Simulation summary

With transition-state theory on optB88-vdW//r²SCAN+rVV10 (no better than guessing on published processes), we obtain for the initial uptake of bis(ethylcyclopentadienyl)ruthenium after the inhibitor 3-hexyne (100 Pa; a full layer wherever it stays) on bare W(110) against SiOCH (modelled by methylated amorphous SiO2 with 2.8 Si-CH3 and 1.4 OH per nm²) (p_precursor = 10 Pa) (remark: r2SCAN+rVV10 missed its lab check on sticking probabilities; first steps on ideal surfaces, not a film's selectivity; one patch of a glass that a learned potential made; the slab may have a lower form; this approach missed its lab check on selectivity; uptake on SiOCH may be too high; uptake on W(110) is rough) a base-10 logarithm of the uptake rate on W(110) relative to SiOCH at 250 °C of -0.7 and a base-10 logarithm of the uptake rate on W(110) relative to SiOCH at 350 °C of -1.5.